Computed values

[DFT-r2SCAN] NbN in Fm-3m, stretched along [110], otherwise unconstrained (remark: in r2SCAN the structure is unstable, or nearly so, even before it's strained): shortest interatomic distance d(Nb–N) at the highest stress for pairs that were neighbours before straining = 2.19 Å, max. Nb-N interatomic distance at max. stress (zero-strain neighbor list) = 2.24 Å